Computed values

PBE0-D3(BJ)//ωB97X-D3(BJ) gives the gas-phase ion-pair formation e⁻ + Ni(PMe3) → Ni⁻ + PMe3⁺ + e⁻ (remark: not checked against measurements; the double hybrid and the other functionals disagree; a ground state's spin is unsure) an E_th (thermochemical, 0 K) of 7.63 eV.

HSE06 on r2SCAN geometries gives an O atom (bonded to 2 Ga and 1 Zn; 2.86 Å from the defect) at an O vacancy holding one H (charge -1; as H on metal; the missing O was bonded to 2 Ga and 2 Zn; nearest metals Ga at 1.5 Å, Ga at 1.6 Å, Zn at 1.9 Å, Zn at 2.4 Å and Zn at 2.9 Å) in amorphous Ga-Zn-O with Ga:Zn = 1:1 (remark: such values missed their lab check; a learned potential made the glass; metals trap two of the electrons, and in HSE06 such forms are almost never as stable as charge +1) a ¹⁷O quadrupole coupling C_Q (eQV_zz/h) of 4.75 MHz.

r2SCAN-D4//ωB97X-D3(BJ) gives the gas-phase ion-pair formation e⁻ + RhMe → Rh⁺ + CH3⁻ + e⁻ (remark: not checked against measurements; a ground state's spin is unsure; an atom's spin-orbit lowering may be too small) an E_th (thermochemical, 0 K) of 10.15 eV.

LDA on r2SCAN+rVV10 geometries gives an unsupported (001) slab of rutile TiO2 (space group P42/mnm) containing 3 cation layers (unpassivated, symmetry enforced) (remark: not checked against measurements; keeps its phase only while its symmetry is held) a surface energy σ (mean of both faces) of 2.3 J/m² and an absolute vacuum-level difference between the two surfaces of 0.00 eV.